* non-crystalline InGaZnO4 formed by cooling at 3 kelvin per picosecond, Zn atom (bonded to 4 O; 3.97 Å from the defect) at an O vacancy (charge 0; the missing O was bonded to 3 Ga; nearest metals Ga at 1.7 Å, Ga at 1.9 Å, Ga at 2.4 Å, Ga at 2.8 Å and Zn at 3.3 Å): LAK on r2SCAN geometries (remark: such values missed their lab check; a learned potential made the glass) ⁶⁷Zn NMR quadrupolar coupling parameter C_Q 32.0 MHz